Calculated properties

We ran DFT (r2SCAN) on Sc$_4$As$_2$BiSb in R$\bar{3}$m, #166 (superlattice with 1/1 periodicity) and found that its crystallographic density D$_x$ is 5.882 g/cc, its mean NN distance is 2.810 Å, its lattice constant a is 4.009 Å, its lattice constant c is 40.19 Å, its average nearest-neighbor distance around Sb (CN = 6) is 2.921 Å and its average nearest-neighbor distance around Bi (CN = 6) is 2.989 Å.
We ran DFT (r2SCAN) on LuHfMnNi$_2$ intermetallic in Pmmn, #59 (superlattice with 2/2 periodicity) and found that its crystallographic density D$_x$ is 10.51 g/cc, its mean NN distance is 2.521 Å, its lattice constant a is 5.249 Å, its b-axis lattice constant is 7.735 Å, its lattice constant c is 8.184 Å and its average nearest-neighbor distance around Hf (CN = 15) is 3.029 Å.
We ran DFT (r2SCAN) on ordered TiSe$_{0.5}$S$_{0.5}$ in P$\bar{6}$m2, #187 (superlattice with 2/2 periodicity) and found that its crystallographic density D$_x$ is 5.373 g/cc, its mean NN distance is 2.525 Å, its lattice constant a is 3.342 Å, its lattice constant c is 13.22 Å, its average nearest-neighbor distance around Se (CN = 6) is 2.585 Å and its average nearest-neighbor distance around S (CN = 6) is 2.496 Å.
When BaPtInGe2 in I4mm is calculated with DFT (r2SCAN), the crystallographic density D$_x$ is 8.378 g/cc, the mean NN distance is 2.769 Å, the lattice constant a is 4.689 Å, the lattice constant c is 10.68 Å and the average nearest-neighbor distance around In (CN = 5) is 2.831 Å.
We ran DFT (r2SCAN) on ordered Cd$_{0.5}$Hg$_{0.5}$P$_2$ in F222, #22 and found that its crystallographic density D$_x$ is 5.373 g/cc, its mean NN distance is 2.338 Å, its lattice constant a is 4.502 Å, its b-axis lattice constant is 10.95 Å, its lattice constant c is 10.96 Å and its average nearest-neighbor distance around P (CN = 4) is 2.417 Å.
When ordered KAu$_2$As$_{0.5}$P$_{0.5}$ in Pc, #7 (superlattice with 2/2 periodicity) is calculated with DFT (r2SCAN), the crystallographic density D$_x$ is 6.461 g/cc, the mean NN distance is 2.661 Å, the lattice constant a is 8.128 Å, the b-axis lattice constant is 8.097 Å, the lattice constant c is 8.529 Å and the β (conventional cell) is 117.1 deg.
When CdCoNiIn in F-43m is calculated with DFT (PBEsol) (remark: not the ground state), the crystallographic density D$_x$ is 9.832 g/cc, the mean NN distance is 2.664 Å, the lattice constant a is 6.153 Å and the average nearest-neighbor distance around Cd (CN = 8) is 2.664 Å.
When TiAlB4 in P6/mmm (1 + 1 superlattice) is calculated with DFT (r2SCAN), the crystallographic density D$_x$ is 3.840 g/cc, the mean NN distance is 1.947 Å, the lattice constant a is 2.990 Å, the lattice constant c is 6.598 Å, the average nearest-neighbor distance around Ti (CN = 12) is 2.406 Å and the average nearest-neighbor distance around Al (CN = 12) is 2.369 Å.